Calculated properties

A Nb dopant on a Mo site (Nb_Mo) in 2H-MoS2 (12.5% Nb-doped, under +1% (0001) epitaxial strain) was studied in PBE+D3(BJ), where its lattice constant a equals 3.179 Å, its lattice constant c equals 11.91 Å, its mean distance from the doped site to its 6 nearest neighbours equals 2.431 Å and its change in volume per atom equals -1.023 %.